Calculated properties

CsCl-type LiPd was studied in DFT-r2SCAN, where its shear modulus of elasticity equals 32.2 GPa and its elastic modulus equals 85.4 GPa. Be3Cd8O11 (space group Cc, #9) was studied in DFT-r2SCAN, where its shear modulus of elasticity equals 33 GPa and its elastic modulus equals 92 GPa.